formula & symmetry & case & method & remark & result \\
\hline
orthorhombic K$_2$NaAlP$_2$ (potassium sodium aluminum phosphide) & #72 & strontium incorporated on the potassium sublattice ($\mathrm{Sr_{K}}$), substitution level 1/8 & DFT-r2SCAN & doubtful: the moment doesn't fit the electron count, so bands are partly filled on this k-mesh & cell spin magnetic moment 0.778 μB; max. atomic spin moment m$_s$ 0.083 μB \\
monoclinic Ti$_4$GeSb$_7$ & #6 & - & DFT-r2SCAN & - & cell parameter a 7.161 Å; b lattice parameter 3.847 Å; unit-cell parameter c 9.226 Å \\